First-principles data

aqueous-phase [Fe(C₂H₄N₄)(OH)(H₂O)₄]2+, octahedral, sextet, ligand bound by 1 ring N, protonated at ring N; ligand, in any protonation state: 3-amino-1,2,4-triazole | ωB97M-V/SMD//B3LYP-D4 with no outer waters | IAO partial charge of Fe 1.89 e | intrinsic atomic orbital charge on the 3-amino-1,2,4-triazole ligand 0.24 e | average IAO charge per water ligand 0.10 e | IAO charge on the hydroxide ligand -0.55 e | most positive IAO partial charge among the hydrogen atoms 0.445 e | Fe spin population 4.30
aqueous [Fe(C₂H₆O₇P₂)(OH)(H₂O)₃] complex, octahedral, sextet, ligand bound by 2 phosphoryl O, protonated at alcohol O and phosphoryl O ×2; ligand, in any protonation state: 1-hydroxyethane-1,1-diphosphonate | ωB97M-V/SMD//B3LYP-D4 with no outer waters | IAO partial charge of Fe 1.89 e | intrinsic atomic orbital charge on the 1-hydroxyethane-1,1-diphosphonate ligand -1.52 e | IAO charge on the hydroxide ligand -0.60 e | average IAO charge per water ligand 0.07 e | most positive IAO partial charge among the hydrogen atoms 0.441 e | Fe spin population 4.30
monocation [Fe(C₄H₄O₆)(H₂O)₄]⁺ in water solution, octahedral, sextet, ligand bound by 1 alcohol O and 1 carboxyl O, protonated at alcohol O and carboxyl O; ligand, in any protonation state: L-tartrate | ωB97M-V/SMD//B3LYP-D4 with no outer waters | IAO partial charge of Fe 1.89 e | intrinsic atomic orbital charge on the L-tartrate ligand -1.30 e | average IAO charge per water ligand 0.10 e | most positive IAO partial charge among the hydrogen atoms 0.445 e | Fe spin population 4.29
aqueous [Fe(H3SiO4)(OH)(H2O)4]⁺, octahedral, sextet, ligand bound by 1 O, protonated at O ×3; ligand, in any protonation state: silicate | ωB97M-V/SMD//B3LYP-D4 with no outer waters | IAO partial charge of Fe 1.89 e | IAO charge on the H₃SiO₄ ligand -0.60 e | average IAO charge per water ligand 0.08 e | IAO charge on the hydroxide ligand -0.61 e | most positive IAO partial charge among the hydrogen atoms 0.440 e | Fe spin population 4.29